Simulation summary

1. sublimation 1/2 Rh2(C3H3N2)2(CO)4(s) → RhC5H3N2O2(g) (C3H3N2 has SMILES c1cn[n-]c1), 4 formula units per primitive unit cell of the Pnma molecular crystal: r²SCAN+rVV10//rev-vdW-DF2 (remark: the same calculation in rev-vdW-DF2 missed its lab check on differences between like compounds) electronic sublimation energy (no vibrational corrections) 185.8 kJ/mol, enthalpy of sublimation at 298 K, estimated as the static sublimation energy minus 2RT 180.8 kJ/mol